{"formula": "amorphous indium zinc oxide with an atomic In:Zn ratio of 5:1", "case": "In atom (bonded to 5 O; to 6 O without the defect; 2.73 Å from the defect) at interstitial H (charge +1; as a hydroxyl; nearest metals In at 2.6 Å, In at 2.7 Å, In at 2.8 Å, In at 2.9 Å and In at 3.0 Å)", "xc": "r²SCAN", "remark": "such values missed their lab check, which had only other elements; a learned potential made the glass", "¹¹⁵In quadrupole coupling C_Q (eQV_zz/h) [MHz]": -165, "EFG tensor asymmetry": 0.19}
{"formula": "Si(001)-(2×1):H surface", "case": "band of the bend of GeH bonded to B, Ge and two Si (mixed with the Ge-B stretch of BH2 bonded to two Ge; 2 modes per cell) at the reacting site after the step BH3(g) + H* → BH2* + H2(g) (at a surface Ge atom next to Ge), 2.4 nm² cell", "xc": "PBEsol", "remark": "the product may have lower forms", "intensity-weighted harmonic frequency ΣI_iω_i/ΣI_i [cm-1]": 521}